Computed values

Task: estimate the r²SCAN result for diffusion of the pair of substitutional Si and a vacancy on Al sites along the Σ3 (111)[11̄0] symmetric tilt grain boundary in CsCl-type IrAl (remark: not checked against measurements).
Answer: defect formation energy at the boundary minus that of the same defect in bulk IrAl 0.77 eV